Simulation summary

At the LAK on r²SCAN geometries level, an O atom (bonded to 3 In and 1 Zn at 1.99 to 2.37 Å) in melt-quenched amorphous InGaZnO₄ (quench rate 270 K/ps) (quenched, defect-free, sample ID 3) (remark: such values missed their lab check; a learned potential made the glass) shows a quadrupole coupling C_Q of ¹⁷O of -2.33 MHz.